CsK3Ge9 in I4mm by DFT (r2SCAN) => misfit strain for the best symmetry-preserving match to Si(001) 0.7 %, minimum matching area on Si(001) within 2% lattice mismatch 59 Å², lattice mismatch strain with Si(001) for the best simple match that retains symmetry 0.7 %, misfit strain for the best simple lattice match to Si(001) 0.7 %
ZnGa6GeP8 in P-42m by DFT (r2SCAN) => misfit strain for the best symmetry-preserving match to Si(001) 0.1 %, minimum matching area on Si(001) within 2% lattice mismatch 30 Å², lattice mismatch strain with Si(001) for the best simple match that retains symmetry 0.1 %, misfit strain for the best simple lattice match to Si(001) 0.1 %